Computed values

At the r²SCAN+rVV10 level, the band of the O-H stretch of hydrogen-bonded OH bonded to Si (the higher in wavenumber of 2 such; one mode per cell) at the reacting site after the step Hf-O-H* + ZnEt2 → Hf-O-ZnEt* + C2H6 (earlier: HfCl4 binds at O-H and loses Cl as HCl, then H2O replaces the grafted group's Cl with OH, releasing HCl (three times)) on OH-terminated α-cristobalite SiO2(101) with 4.9 single Si-OH groups per nm² (cell area 1.6 nm²) (remark: such values missed their lab check in r2SCAN+rVV10; the product may have lower forms) shows a harmonic frequency of 3493 cm^-1 and a harmonic frequency of the deuterated isotopologue (D replacing H) of 2549 cm^-1.